Compound, Case, Theory, Remark, Result
(0001) surface of β-Si3N4 with NH2 and NH coverages of 6.0 and 6.0 nm⁻², "Cl atom (in a molecule with no bond to the surface; bonded to Cl) of intact adsorbed Cl2, coverage 0.67 per nm²", r²SCAN ΔSCF on r²SCAN+rVV10 geometries, not checked against measurements, chlorine 2p3/2 binding energy shift excluding final-state relaxation (measured from Cl bonded to one neighbouring Cl in Cl2 vapour) -2.96 eV
α-cristobalite SiO2 (101) with silanol number α_OH = 4.9 nm⁻² (single silanols), "Cl atom (in Cl3HW; bonded to W; Cl-W 2.27 Å) of the adsorbed product of the step O-WCl4* + AlHMe2 → O-WHCl3* + AlMe2Cl (earlier: WCl5 binds at O-H and loses Cl as HCl), coverage 0.61 per nm²", r²SCAN ΔSCF on r²SCAN+rVV10 geometries, not checked against measurements; the product may have lower forms, "Cl 2p3/2 binding-energy shift excluding final-state relaxation, relative to Cl bound to H in gaseous HCl -0.15 eV"